First-principles data

crystal & space group & case & functional & remark & hole mass (harmonic mean over directions) [m_e] \\
\hline
alpha-quartz GeO2 & P3221 & +3% biaxial strain in the (0001) plane, other dimensions held & DFT-PBEsol & doubtful & 3.759 \\